Simulation summary

Q: What does vdW-DF-C09 give for hexagonal Co3 In3 Pd2 (space group P-62m, No. 189)?
A: The DOS near EF (about ±0.2 eV) is 1.285 states/eV per atom, the spin polarisation near the Fermi level is -70.66 % and the maximum atom-resolved spin moment is 1.363 μ_B.